DFT results

Within DFT (r2SCAN), BaAu9Sb2 in R-3m is found to have a mean atoms-in-molecules (AIM) basin volume for Ba of 26.6 Å3, a mean atoms-in-molecules (AIM) basin volume for Au of 22.3 Å3 and a mean atoms-in-molecules (AIM) basin volume for Sb of 26.6 Å3.
Ca2MgPt3Si4 in P-4m2 was studied in DFT (r2SCAN), where its mean atoms-in-molecules (AIM) basin volume for Ca equals 13.2 Å3, its mean atoms-in-molecules (AIM) basin volume for Mg equals 5.7 Å3, its mean atoms-in-molecules (AIM) basin volume for Pt equals 27.2 Å3 and its mean atoms-in-molecules (AIM) basin volume for Si equals 16.4 Å3.
Within DFT (r2SCAN), La2CuZn3Al4 in P-4m2 is found to have a mean atoms-in-molecules (AIM) basin volume for La of 22.9 Å3, a mean atoms-in-molecules (AIM) basin volume for Cu of 21.4 Å3, a mean atoms-in-molecules (AIM) basin volume for Zn of 23.5 Å3 and a mean atoms-in-molecules (AIM) basin volume for Al of 14.6 Å3.
Within DFT (r2SCAN), Y2V4Fe3C3 in C2/c is found to have a mean atoms-in-molecules (AIM) basin volume for Y of 13.7 Å3, a mean atoms-in-molecules (AIM) basin volume for V of 10.3 Å3, a mean atoms-in-molecules (AIM) basin volume for Fe of 17.9 Å3 and a mean atoms-in-molecules (AIM) basin volume for C of 12.2 Å3.